Calculated properties

According to PBE, a neutral Se vacancy in a sheet of Ga2SeS (48-atom cell) has a height between the outermost atoms of 3.756 Å, a mean outward shift of the defect site's first shell of neighbours of -0.083 Å and a largest shift of a host atom of 0.554 Å.
According to PBEsol, a neutral missing Sn atom (v_{Sn}) (site 2 of 2) in a sheet of O4 Pb1 Sn3 (32-atom simulation cell) has a height between the outermost atoms of 2.974 Å, a mean outward shift of the defect site's first shell of neighbours of 0.088 Å and a largest shift of a host atom of 1.116 Å.